formula  system  functional  remark  result
interstitial O₂ in an amorphous In–Ga–Zn oxide with atomic ratio In:Ga:Zn = 10:1:1  adjacent to a void, where the 0 charge state is a spin-triplet O₂ molecule with one O coordinated to Zn at 2.32 Å and the other to no cation  DFT-HSE06  a learned potential made the glass; not checked against measurements, and a related check on crystals missed; one site in one model  (0/-2) charge transition level below the CBM 0.13 eV; (0/-1) charge transition level below the CBM 0.31 eV; (-1/-2) charge transition level below the CBM -0.06 eV
nitrogen-on-oxygen substitutional defect in amorphous indium-gallium-zinc oxide (In:Ga:Zn molar ratio of 1:1:4)  avg. over sites  DD-PBE0  a learned potential made the glass; not checked against measurements, and a related check on crystals missed; a single hole may be bound too weakly  (+1/0) charge transition level below the CBM 1.33 eV; (0/-1) charge transition level below the CBM 1.06 eV; (+1/0) charge transition level above the VBM 1.95 eV; (0/-1) charge transition level above the VBM 2.21 eV
interstitial O in amorphous InGaZnO4 of low density (4.75 g/cm³)  at a site where it rests at charge 0 as a peroxide ion, with O bonded to Ga at 1.84 Å, and O bonded to Zn at 1.90 Å, In at 2.18 Å  HSE06 (relaxed in HSE06)  a learned potential made the glass; not checked against measurements, and a related check on crystals missed; the RPA puts such levels lower in energy; one site in one model  (0/-2) charge transition level below the CBM 0.96 eV
interstitial hydrogen in amorphous gallium zinc oxide (Ga:Zn = 1:2)  sample #1, 156 atoms  DFT-r2SCAN  a learned potential made the glass; not checked against measurements; the RPA puts such levels lower in energy  position of the (+1/-1) defect level below the bottom of the conduction band (energetically most favourable site for each charge, hydride centres only at -1) -0.49 eV; EC − ε(+1/-1) with each charge state at its lowest-energy site -0.49 eV
an O vacancy in amorphous Ga-Zn oxide (Ga:Zn = 5:1)  mean over 20 sites with 3 Ga around the O site  DFT-HSE06  a learned potential made the glass; not checked against measurements; the RPA puts such levels lower in energy  (+2/0) charge transition level below the CBM 0.45 eV; E_CBM − ε(+2/0), with any energy-lowering hop made in each charge state 0.42 eV
F on O's site in amorphous In-Ga-Zn oxide (In:Ga:Zn = 1:3:2)  at an O site originally bonded to Ga at 1.82 Å, Ga at 1.83 Å, Zn at 1.99 Å  DFT-HSE06  a learned potential made the glass; not checked against measurements; one site in one model; the ion has left its site, so it's more like an interstitial near a neutral vacancy  (+1/-1) charge transition level below the CBM -0.23 eV
O_i in a-In-Ga-Zn-O (In:Ga:Zn = 4:2:3)  at a site where it rests at charge 0 as a peroxide ion, with O bonded to Ga at 1.96 Å, In at 2.19 Å, and O bonded to In at 2.09 Å, Zn at 2.19 Å, In at 2.64 Å  DFT-HSE06  a learned potential made the glass; not checked against measurements, and a related check on crystals missed; the RPA puts such levels lower in energy; one site in one model; includes a lasting rearrangement of the glass  (0/-2) charge transition level below the CBM 1.04 eV
Mo on B's site in free-standing monolayer h-BN  -  r²SCAN+rVV10  the electrons may not be bound; the conduction band edge is a weakly bound state; such values missed their lab check  (0/-1) charge transition level below the CBM 0.61 eV
interstitial oxygen in amorphous gallium zinc oxide (Ga:Zn = 1:5)  site with a peroxide configuration at q = 0, O–Ga = 1.94 Å and O–Zn = 2.05, 2.23 Å on one O, O–Zn = 1.97, 2.14 Å on the other  DFT-r2SCAN  a learned potential made the glass; not checked against measurements, and a related check on crystals missed; a single hole may be bound too weakly; one site in one model; a lower form of another sort isn't counted  (0/-1) charge transition level below the CBM 0.75 eV; (-1/-2) charge transition level below the CBM 1.13 eV; (0/-1) charge transition level above the VBM 0.55 eV; (-1/-2) charge transition level above the VBM 0.17 eV
substitutional N on the O site in amorphous In-Zn-O (In:Zn = 1:2)  at an O site with original bond lengths of 1.92, 1.99 and 2.06 Å (Zn–O) and 2.28 Å (In–O)  DFT-HSE06  a learned potential made the glass; not checked against measurements, and a related check on crystals missed; the RPA puts such levels lower in energy; one site in one model  (+1/-1) charge transition level below the CBM 0.19 eV
H_i in a-In-Ga-Zn-O (In:Ga:Zn = 1:1:2)  sample #4, 162 atoms  HSE06 (relaxed in HSE06)  a learned potential made the glass; not checked against measurements; the RPA puts such levels lower in energy  position of the (+1/-1) defect level below the bottom of the conduction band (energetically most favourable site for each charge, hydride centres only at -1) -0.87 eV; EC − ε(+1/-1) with each charge state at its lowest-energy site -0.42 eV
N on O's site in amorphous In-Ga oxide (In:Ga = 1:1)  at an O site originally bonded to Ga at 1.90 Å, Ga at 1.92 Å, In at 2.24 Å  HISS  a learned potential made the glass; not checked against measurements, and a related check on crystals missed; a single hole may be bound too weakly; one site in one model; may include the glass's own relaxation; includes a lasting rearrangement of the glass  (+1/0) charge transition level below the CBM 0.88 eV; (+1/0) charge transition level above the VBM 2.73 eV
O_i in a-In-Ga-Zn-O (In:Ga:Zn = 1:2:1)  local structure when q = 0: peroxide unit, one O bound to Ga/Zn at 1.89/2.09 Å, the other to Zn/In at 2.03/2.16 Å  DFT-r2SCAN  a learned potential made the glass; not checked against measurements, and a related check on crystals missed; a single hole may be bound too weakly; one site in one model; a lower form of another sort isn't counted  (0/-1) charge transition level below the CBM 0.42 eV; (-1/-2) charge transition level below the CBM 1.56 eV; (0/-1) charge transition level above the VBM 1.32 eV; (-1/-2) charge transition level above the VBM 0.18 eV
interstitial oxygen in amorphous In₂O₃  site whose q = 0 relaxed structure is a peroxide, In–O distances 2.15 and 2.40 Å to one O and 2.20, 2.23 and 2.26 Å to its partner  DFT-r2SCAN  a learned potential made the glass; not checked against measurements, and a related check on crystals missed; the RPA puts such levels lower in energy; one site in one model  (0/-2) charge transition level below the CBM 0.42 eV
STHs (O-O peroxide defect, q = +2) in a-Ga-Zn-O (Ga/Zn = 1/1)  within a few Å of a VBM O site, initial bonds: O–Zn 1.84 Å, O–Zn 1.85 Å, O–Zn 1.94 Å  DD-PBE0  a learned potential made the glass; not checked against measurements, and a related check on crystals missed; one site in one model  (+2/0) charge transition level below the CBM 2.99 eV; (+2/0) charge transition level above the VBM 1.20 eV
O₂ interstitial in amorphous In-Zn oxide with a cation ratio of In:Zn = 2:1  at a site beside a void where it rests at charge 0 as a triplet O2 molecule, with O bonded to Zn at 2.33 Å, and O bonded to Zn at 2.35 Å  DFT-HSE06  a learned potential made the glass; not checked against measurements, and a related check on crystals missed; one site in one model; includes a lasting rearrangement of the glass  (0/-2) charge transition level below the CBM 0.71 eV; (0/-1) charge transition level below the CBM 0.85 eV; (-1/-2) charge transition level below the CBM 0.57 eV
O_i in a-In-Ga-Zn-O (In:Ga:Zn = 5:1:6)  at a site where it rests at charge 0 as a peroxide ion, with O bonded to Zn at 2.05 Å, Zn at 2.16 Å, In at 2.22 Å, and O bonded to Zn at 1.94 Å, Zn at 2.24 Å, In at 2.32 Å, Zn at 2.46 Å  DFT-HSE06  a learned potential made the glass; not checked against measurements, and a related check on crystals missed; a single hole may be bound too weakly; one site in one model  (0/-1) charge transition level below the CBM 0.18 eV; (-1/-2) charge transition level below the CBM 1.18 eV; (0/-1) charge transition level above the VBM 1.92 eV; (-1/-2) charge transition level above the VBM 0.92 eV
O_i in a-In-Ga-Zn-O (In:Ga:Zn = 4:1:1)  at a site where it rests at charge 0 as a peroxide ion, with O bonded to Ga at 1.89 Å, In at 2.26 Å, and O bonded to Zn at 1.98 Å, In at 2.21 Å, Ga at 2.21 Å  DD-PBE0  a learned potential made the glass; not checked against measurements, and a related check on crystals missed; a single hole may be bound too weakly; one site in one model; includes a lasting rearrangement of the glass  (0/-1) charge transition level below the CBM 1.49 eV; (-1/-2) charge transition level below the CBM 1.29 eV; (0/-1) charge transition level above the VBM 1.63 eV; (-1/-2) charge transition level above the VBM 1.83 eV
interstitial oxygen in amorphous indium zinc oxide (In:Zn = 1:1)  site hosting a peroxide anion at net defect charge 0, cation–O distances 2.02 Å (Zn) and 2.24 Å (In) for one atom, 2.19 and 2.32 Å (both In) for the other  DFT-HSE06  a learned potential made the glass; not checked against measurements, and a related check on crystals missed; a single hole may be bound too weakly; one site in one model; includes a lasting rearrangement of the glass  (0/-1) charge transition level below the CBM -0.25 eV; (-1/-2) charge transition level below the CBM 1.01 eV; (0/-1) charge transition level above the VBM 2.14 eV; (-1/-2) charge transition level above the VBM 0.88 eV
interstitial O in amorphous In-Ga oxide (In:Ga = 3:1)  at a site where it rests at charge 0 as a peroxide ion, with O bonded to In at 2.12 Å, In at 2.24 Å, and O bonded to In at 2.20 Å, In at 2.28 Å  HISS  a learned potential made the glass; not checked against measurements, and a related check on crystals missed; one site in one model  (0/-2) charge transition level below the CBM 0.89 eV; (0/-2) charge transition level above the VBM 2.29 eV
N on O's site in amorphous Ga2O3  at an O site originally bonded to Ga at 1.86 Å, Ga at 1.90 Å, Ga at 1.92 Å  DFT-HSE06  a learned potential made the glass; not checked against measurements, and a related check on crystals missed; the RPA puts such levels lower in energy; one site in one model  (+1/-1) charge transition level below the CBM 1.43 eV
substitutional Cl on the O site in amorphous In-Ga-O (In:Ga = 1:2)  avg. over sites  DFT-r2SCAN  a learned potential made the glass; not checked against measurements; some of its traps are shallow in r2SCAN, and may ionise in a larger cell  (+1/-1) charge transition level below the CBM -0.78 eV
F on O's site in amorphous Ga-Zn oxide (Ga:Zn = 2:1)  at an O site originally bonded to Ga at 1.82 Å, Ga at 1.84 Å, Zn at 1.95 Å  DFT-HSE06  a learned potential made the glass; not checked against measurements; one site in one model; includes a lasting rearrangement of the glass  (+1/-1) charge transition level below the CBM -0.36 eV
fluorine-on-oxygen substitutional defect in amorphous indium-gallium-zinc oxide (In:Ga:Zn molar ratio of 1:3:6)  local environment of the original O: Zn–O 1.92 and 1.97 Å, Ga–O 2.03 Å, In–O 2.23 Å  DD-PBE0  a learned potential made the glass; not checked against measurements; one site in one model; the ion has left its site, so it's more like an interstitial near a neutral vacancy; a lower form of another sort isn't counted  (+1/-1) charge transition level below the CBM 0.07 eV
fluorine-on-oxygen substitutional defect in amorphous indium-gallium-zinc oxide (In:Ga:Zn molar ratio of 2:1:3)  O site originally coordinated by Ga (1.78 Å) and two Zn (1.88 and 1.97 Å)  HISS  a learned potential made the glass; not checked against measurements; one site in one model  (+1/-1) charge transition level below the CBM -0.40 eV
nitrogen-on-oxygen substitutional defect in amorphous indium-gallium-zinc oxide (In:Ga:Zn molar ratio of 5:1:3)  local environment of the original O: three In–O bonds (2.07, 2.23, 2.34 Å), one Zn–O bond (2.15 Å)  HSE06 (relaxed in HSE06)  a learned potential made the glass; not checked against measurements, and a related check on crystals missed; the RPA puts such levels lower in energy; one site in one model; may include the glass's own relaxation  (+1/-1) charge transition level below the CBM 0.45 eV
interstitial O₂ in an amorphous In–Ga–Zn oxide with atomic ratio In:Ga:Zn = 2:3:1  site by a void, relaxed structure for q = 0: triplet O₂, zero metal coordination on each O  DD-PBE0  a learned potential made the glass; not checked against measurements, and a related check on crystals missed; one site in one model; includes a lasting rearrangement of the glass  (0/-1) charge transition level below the CBM 1.06 eV; (-1/-2) charge transition level below the CBM 1.09 eV
self-trapped hole center in the peroxide configuration (q = +2) in amorphous In-Ga-Zn oxide (2:1:1 cation ratio)  on atoms up to a few Å from a valence-band-edge O atom initially bound to Zn at 1.92 Å and to In at 2.06 and 2.13 Å  DFT-HSE06  a learned potential made the glass; not checked against measurements, and a related check on crystals missed; one site in one model  (+2/0) charge transition level below the CBM 1.43 eV; (+2/0) charge transition level above the VBM 0.87 eV
interstitial O in amorphous In-Ga-Zn oxide (In:Ga:Zn = 1:4:1)  at a site where it rests at charge 0 as a peroxide ion, with O bonded to Ga at 1.96 Å, In at 2.28 Å, and O bonded to Ga at 1.97 Å, Ga at 2.11 Å  HSE06 (relaxed in HSE06)  a learned potential made the glass; not checked against measurements, and a related check on crystals missed; one site in one model  (0/-1) charge transition level below the CBM 0.38 eV; (-1/-2) charge transition level below the CBM 1.70 eV; (0/-2) charge transition level above the VBM 1.86 eV; (0/-1) charge transition level above the VBM 2.52 eV; (-1/-2) charge transition level above the VBM 1.20 eV
fluorine-on-oxygen substitutional defect in amorphous indium-gallium-zinc oxide (In:Ga:Zn molar ratio of 3:2:1)  4-fold O site, pre-defect distances 1.88/1.89 Å to Ga and 2.25/2.29 Å to In  HISS  a learned potential made the glass; not checked against measurements; one site in one model; includes a lasting rearrangement of the glass  (+1/-1) charge transition level below the CBM -0.33 eV
interstitial O in amorphous In-Ga-Zn oxide (In:Ga:Zn = 2:1:2)  at a site where it rests at charge 0 as a peroxide ion, with O bonded to Zn at 2.10 Å, In at 2.20 Å, In at 2.21 Å, and O bonded to In at 2.28 Å, In at 2.41 Å, In at 2.51 Å  HSE06 (relaxed in HSE06)  a learned potential made the glass; not checked against measurements, and a related check on crystals missed; the RPA puts such levels lower in energy; one site in one model  (0/-2) charge transition level below the CBM 0.92 eV
substitutional N on the O site in amorphous In-Zn-O (In:Zn = 5:1)  avg. over sites  DD-PBE0  a learned potential made the glass; not checked against measurements, and a related check on crystals missed  (+1/-1) charge transition level below the CBM 0.39 eV; (+1/-1) charge transition level above the VBM 2.12 eV